Relaxed structures from a DFT study of the aqueous half-reaction [TeO2F2(OH)2]²⁻ + 2 H⁺ + 2 e⁻ ⇌ [TeO2F2]²⁻ + 2 H2O

They can include metastable forms and fragments. Learned potentials proposed many of the starting structures.

A dissolved species (2 F, 2 O and 1 Te atoms, charge -2, singlet), relaxed in B3LYP-D4 in a continuum of water:
5
pbc="F F F"
Te 0.204 -0.04 0.405
F 1.768 -1.249 -0.468
F -1.331 1.167 1.332
O -1.102 -1.145 -0.357
O 0.461 1.268 -0.912

A dissolved species (2 F, 2 H, 3 O and 1 Te atoms, charge -2, singlet), relaxed in B3LYP-D4 in a continuum of water:
8
pbc="F F F"
Te 0.128 0.016 0.422
F -0.898 -1.52 1.807
F 0.879 2.079 1.136
O -0.189 -1.567 -0.868
O -1.544 0.795 0.175
O 0.963 0.778 -1.308
H -0.625 -2.239 -0.316
H 1.287 1.658 -1.049

A dissolved species with 12 outer waters (2 F, 24 H, 14 O and 1 Te atoms, charge -2, singlet), relaxed in B3LYP-D4 in a continuum of water:
41
pbc="F F F"
Te 2.416 -0.981 1.344
F 2.333 -2.459 -0.212
F 2.486 0.523 2.868
O 0.759 -1.557 1.995
O 1.907 0.325 0.089
O -1.396 2.436 1.313
H -1.24 1.652 1.894
H -0.52 2.621 0.897
O -0.098 -0.022 -1.643
H 0.595 0.07 -0.93
H 0.116 -0.895 -2.051
O 3.281 1.093 -2.132
H 2.867 0.752 -1.299
H 2.561 1.611 -2.534
O -2.511 0.83 -0.651
H -2.173 1.487 0.007
H -1.686 0.459 -1.048
O 1.06 2.843 0.1
H 1.407 1.911 0.179
H 0.893 2.939 -0.86
O -1.183 0.117 2.821
H -1.964 -0.302 2.404
H -0.421 -0.45 2.522
O -1.242 -4.125 -1.486
H -2.095 -3.895 -1.883
H -1.26 -3.713 -0.579
O 0.797 -2.508 -2.43
H 0.065 -3.116 -2.173
H 1.395 -2.512 -1.648
O -3.197 -1.034 1.173
H -3.043 -0.367 0.448
H -4.156 -1.148 1.243
O 1.968 3.187 2.795
H 1.659 3.316 1.879
H 2.151 2.222 2.84
O -1.252 -3.017 0.973
H -1.992 -2.372 1.032
H -0.454 -2.506 1.275
O 0.707 2.366 -2.688
H 0.143 2.734 -3.384
H 0.317 1.485 -2.458
